Calculated properties

crystal, symmetry, system, method, remark, result
Ge8Si7Sn, P-4m2, at a pressure of 6 GPa, GGA-PBEsol, doubtful: the gap is so narrow that the bands may be crossed or inverted, calculated band gap Eg 0.06 eV
HfO6PbSrTi, F-43m, -, WC, -, electron band mass 0.65 mₑ
HfS4Sn, P3m1, ε_biax = +1% in the (0001) plane, PBE+D3(BJ), -, volume 22.6 Å3/atom
LiNaNbS6Sb, R3, +3% [0001] uniaxial strain, GGA-PBE, -, lattice parameter a 6.358 angstrom; unit cell dimension c 22.41 angstrom; calculated density 2.775 g/cm³; mean nearest-neighbor separation 2.494 angstrom; distance from sulfur to the closest atom in its first coordination shell 2.361 angstrom; longest S–X distance (X = first-shell neighbor) 3.039 angstrom
W3MoGeSi7, Amm2, -, revTPSS, -, calculated band gap Eg 0.00 eV
ζ′-Ag2Ga, -, ε_biax = +1% in the (0001) plane, WC, doubtful, D(E) averaged from about 0.2 eV below to about 0.2 eV above EF 0.297 states/eV per atom
C4CrHfNb2, R3m, -, GGA-PBEsol, -, net magnetization 0.20 μB/atom
BN2Sc, P-6m2, -, rev-vdW-DF2, -, average vF 2.081 10⁵ m/s
Ge7Si, P3m1, ε_biax = +1% in the (0001) plane, MACE-MPA-0 (machine-learned potential), -, ΔE vs. the undeformed cell 2.399 meV atom⁻¹; average in-plane stress (tensile positive) 1.633 GPa
CoCuPt, F-43m, -, r²SCAN+rVV10, -, net magnetization 0.83 μB/atom
HO2Y, Pnma, -, GGA-PBE, -, reciprocal of the direction-averaged inverse hole effective mass 2.850 mₑ
Cd2IP, R3m, ε_biax = -1.5% in the (0001) plane, PET-OMat-S+D3(BJ) (machine-learned potential), without LO-TO splitting, maximum zone-center phonon frequency (no LO-TO splitting) 297 cm^-1